Fe-site Co (Co$_{\mathrm{Fe}}$) in CsFeF$_4$ (space group Pbcm, #57) (12.5% Co) was studied in HSEsol (remark: not the ground state), where its calculated gap between filled and empty levels equals 3.288 eV, its net spin moment of the cell equals 39 μB and its largest spin moment on one atom equals 4.224 μB.

Within HSE06, a (001)-oriented Ti$_2$GeO$_6$ surface (space group P4$_2$/mnm, #136) (4.4 Å film) is found to have an ionization potential of 6.0 eV.

Cu$_2$GeSe$_2$Te (space group Imm2, #44) was studied in mBEEF (remark: doubtful: it includes the strain energy of another functional's geometry), where its formation energy equals -0.2 eV per atom.

a (100)-oriented CaNi$_2$O$_5$ surface (space group Pmmn, #59) (3.6 Å film) was studied in HSE06, where its calculated band gap equals 2.8 eV.

Within PBEsol, Ir-site Pt (Pt$_{\mathrm{Ir}}$) in Y$_2$IrSi (space group C2, #5) (1 in 7) is found to have a substitution energy of -0.7 eV.

a (10$\bar{1}$1)-oriented sodium manganese trichloride surface (space group R$\bar{3}$, #148) (21.6 Å film) was studied in HSE12s, where its net magnetic moment equals 1.0 μB per atom.

A neutral Li interstitial (Li$_{\mathrm{i}}$) in double perovskite NaLa$_2$IrO$_6$ (40-atom cell, from the pure elements) was studied in r²SCAN, where its formation energy equals -1.3 eV.

Within PBEsol, a neutral V vacancy in VMoC (space group P3m1) (27-atom cell, from the pure elements) is found to have a formation energy of 4.4 eV.

The (110) surface of Sc3Ru2Al (space group P4/mmm) (4.6 Å film) was studied in SOGGA, where its work function equals 4.0 eV.

Within PBEsol, Se-site In (In$_{\mathrm{Se}}$) in calcium selenite (space group P2$_1$/c, #14) (1 in 8) is found to have a calculated widest gap near the Fermi level of 2.849 eV and a calculated gap between filled and empty levels of 0.634 eV.

Within HSE06, a (10$\bar{1}$0)-oriented La$_2$Ir surface (space group P$\bar{3}$m1, #164) (7.3 Å film) is found to have a work function of 2.6 eV.

O-site N (N$_{\mathrm{O}}$) (2-fold site) in CsFeS$_2$O$_8$ (space group P$\bar{3}$, #147) (12.5% N) was studied in PBEsol (remark: not the ground state), where its net spin moment of the cell equals 4 μB and its largest spin moment on one atom equals 2.840 μB.